Simulation summary

1. ordered Hf$_{0.5}$Zr$_{0.5}$O$_2$ in C2/m, monoclinic, constrained to the HfTiO$_4$ lattice: HISS calculated band-gap energy 6.82 eV
2. Cu$_2$O$_2$Sr in I4$_1$/amd, tetragonal, uniaxial strain ε = +0.8% along [110]: GGA-PBEsol total energy per atom referenced to zero strain 0.168 meV per atom, stress along the uniaxial loading direction (positive for tension) 0.469 GPa
3. NW in Fm$\bar{3}$m, cubic: RPA@r2SCAN (remark: doubtful: it includes the strain energy of another functional's geometry) E$_{form}$ 0.30 eV per atom [lab value: NW (phase not stated): formation enthalpy -24 kJ/mol]
4. Ag2Hg2P2Se3S5 in P1: GGA-PBEsol polycrystalline longitudinal sound velocity 3.217 km s⁻¹, S-wave velocity of the polycrystalline material 1.744 km s⁻¹, Debye temperature from elastic wave velocities 205.8 K